{"formula": "ScSbO4", "sg": "I-4", "xc": "revPBE+D3(BJ)-ATM", "lowest optical phonon at the zone centre (negative if imaginary) [cm⁻¹]": 85.91}
{"formula": "AgCu2Al", "sg": "F-43m", "xc": "SevenNet-0 (machine-learned potential)", "lowest optical phonon at the zone centre (negative if imaginary) [cm⁻¹]": 117.5}
{"formula": "PbCd2F6", "sg": "I4/mmm", "xc": "PET-MAD-S 1.6 (machine-learned potential)", "lowest optical phonon at the zone centre (negative if imaginary) [cm⁻¹]": 59.59}
{"formula": "ZrSiGeC", "sg": "#160", "xc": "PET-OMAD-S (machine-learned potential)", "lowest optical phonon at the zone centre (negative if imaginary) [cm⁻¹]": 75.38}